Calculated properties

InGaZnO4 (amorphous), O atom (neighbours Ga at 1.84 Å (which has 4 O), Zn at 1.95 Å (4 O), In at 2.09 Å (5 O); 2.58 Å from the defect) at an O vacancy holding one H (charge +1; as H on metal; the missing O was bonded to 1 In, 1 Ga and 1 Zn; nearest metals Zn at 2.0 Å, Ga at 2.0 Å, In at 2.5 Å, Ga at 2.7 Å and Ga at 3.1 Å) / HSE06 on r2SCAN geometries (remark: such values missed their lab check; a learned potential made the glass) / quadrupole coupling C_Q of ¹⁷O 5.40 MHz / field-gradient asymmetry η 0.32